Simulation summary

| compound | system | theory | remark | result |
|---|---|---|---|---|
| breakdown of Al(CH₃)₂Cl already adsorbed on rhodium (111) into Al(CH₃)Cl* and CH₃* | - | optB88-vdW//rev-vdW-DF2 | this method puts whole depositions too far uphill | Δ_rE for separately adsorbed species -0.26 eV |
| amorphous Si₃N₄ film surface with NH₂ and NH site densities of 4.3 and 4.3 nm⁻², respectively | reaction [C2F3O2]* + Hf(NMe2)4 → NMe2* + [C2F3O2]Hf(NMe2)3 (Hf(NMe2)4 = tetrakis(dimethylamido)hafnium) at a full inhibitor layer of CF3COOH (bound by CF3COOH + NH2* → C2O2F3* + NH3; 3.4 per nm²), 1.16 nm² supercell | r2SCAN+rVV10 | not checked against measurements; its edge-sharing tetrahedra may be unusually reactive; one patch of a glass that a learned potential made; the slab has a lower form | E(adsorbed products) − E(separated reactants) -1.45 eV; reaction energy including product desorption, relative to the separated reactants -0.96 eV |
| clean Mo(110) | reaction H2 → H* + H*, 1.12 nm² supercell | r2SCAN+rVV10 | not checked against measurements | E(adsorbed products) − E(separated reactants) -1.62 eV |
| CH₂C(O)O* dissociation to CHC(O)O* + H* at the (211) surface of iridium | - | rev-vdW-DF2 | not checked against measurements | Δ_rE for separately adsorbed species -0.14 eV |
| the reaction AlH(CH3)2Cl* + RhCl2* → Al(CH3)2Cl* + RhHCl2* on Al/Rh-terminated RhAl(110) | - | optB88-vdW//rev-vdW-DF2 | this method puts whole depositions too far uphill; a bond is so stretched that an adsorbate may be little more than its pieces | Δ_rE for separately adsorbed species 0.28 eV |
| Si(100)-(2×1), with one H on each dimer atom | etch step F2(g) → F (on a further Si and a further Si) + F (on the site's own Si), with the surface's Si-Si parted (the first reaction of F2 near the Si-Si dimer bond of (*Si)2(*SiH)SiH), 1.18 nm² cell | HSE06-D3(BJ)//r2SCAN+rVV10 | not checked against measurements | reaction energy relative to the separated reactants -5.69 eV |
| CH₂C(C)CH* → CH₂CC* + CH* on CN-precovered Ru(0001) (3.9 CN/nm²) | surface cell area 1.02 nm² | r2SCAN+rVV10//rev-vdW-DF2 | not checked against measurements; the layer rearranges into a higher form than its reference, and a lower one may exist | Δ_rE for separately adsorbed species -0.47 eV |
| SiBrCl₂(ads) → SiCl₂(ads) + Br(ads) on Si-terminated Mo₃Si(110) | - | rev-vdW-DF2 | not checked against measurements | Δ_rE for separately adsorbed species 0.02 eV |
| *SiI₂N(CH₃)₂ → *N(CH₃)₂ + *SiI₂ on the Si-terminated (112) facet of tetragonal-phase MoSi₂ | - | optB88-vdW//rev-vdW-DF2 | not checked against measurements; a pose with a barely broken bond is lower | Δ_rE for separately adsorbed species 0.03 eV |
| CH₃Cl* ⟶ CH₃* + Cl* at the Al-terminated (110) facet of γ-phase TiAl | - | rev-vdW-DF2 | not checked against measurements | Δ_rE for separately adsorbed species -1.26 eV |
| clean W(110) | reaction Ru(dmpd)2 → Ru(dmpd)* + dmpd* (Ru(dmpd)2 = bis(2,4-dimethylpentadienyl)ruthenium), 1.13 nm² supercell | optB88-vdW//r2SCAN+rVV10 | not checked against measurements | E(adsorbed products) − E(separated reactants) -4.71 eV |
| SiOCH model surface of methylated a-SiO₂ (2.8 Si-CH₃/nm², 1.4 OH/nm²) | reaction Mo(CO)6 → Mo(CO)5* + CO, 1.45 nm² supercell | rev-vdW-DF2//r2SCAN+rVV10 | not checked against measurements; one patch of a glass that a learned potential made; the slab may have a lower form | E(adsorbed products) − E(separated reactants) 0.61 eV; reaction energy including product desorption, relative to the separated reactants 0.73 eV; desorption energy of the gaseous by-product 0.12 eV |
| the reaction Nb(Cp)* → Nb* + (Cp)* on Si-terminated NbSi2(10-12) | - | optB88-vdW//rev-vdW-DF2 | this method puts whole depositions too far uphill; the surface itself rearranges | Δ_rE for separately adsorbed species 2.10 eV |
| bare Cu(111) | reaction SiPh(OMe)3 → C9H13O3Si* + H* (by C-H scission; SiPh(OMe)3 = trimethoxy(phenyl)silane), 1.48 nm² cell | rev-vdW-DF2//r2SCAN+rVV10 | not checked against measurements | E(adsorbed products) − E(separated reactants) -0.14 eV |
| surface reaction CH₃CH(OH)CH₂NCH₂* → CH₃CH(O)CH₂NCH₂* + H* on the Ni-terminated δ-Ni₂Si(100) surface (axes b < a < c) | - | RPBE//rev-vdW-DF2 | not checked against measurements | Δ_rE for separately adsorbed species -0.26 eV |
| loss of one F atom from adsorbed AlH(CH₃)F to the Al/Ir-terminated IrAl(110) surface, leaving AlH(CH₃)* and F* | - | optB88-vdW//rev-vdW-DF2 | this method puts whole depositions too far uphill; a bond is so stretched that an adsorbate may be little more than its pieces | Δ_rE for separately adsorbed species 0.96 eV |
| SiCl₃I(a) → SiCl₃(a) + I(a) on the Si-terminated (111) face of TiSi₂, Strukturbericht C54 | - | optB88-vdW//rev-vdW-DF2 | not checked against measurements | Δ_rE for separately adsorbed species -1.03 eV |
| a-Al₂O₃ surface covered with fluorine at 7.2 atoms/nm² | reaction aniline → NHPh* + H* (by N-H scission), 1.11 nm² supercell | r2SCAN+rVV10 | not checked against measurements; one patch of a glass that a learned potential made; the slab has a lower form | E(adsorbed products) − E(separated reactants) -0.40 eV |
| CHCO* dissociation to CHC* + O* at the (0001) surface of cobalt | - | optB88-vdW//rev-vdW-DF2 | not checked against measurements | Δ_rE for separately adsorbed species -0.45 eV |
| the reaction cyclo[CH2CH2CH2CHCH]* → cyclo[CH2CH2CHCHCH]* + H* on Al/Ni-terminated NiAl(110) | - | optB88-vdW//rev-vdW-DF2 | not checked against measurements | Δ_rE for separately adsorbed species 0.57 eV |
| elementary step C5H6* → C5H5* + H* on the Al/Sc-terminated (111) surface of Al₃Sc | - | optB88-vdW//rev-vdW-DF2 | not checked against measurements | Δ_rE for separately adsorbed species -0.89 eV |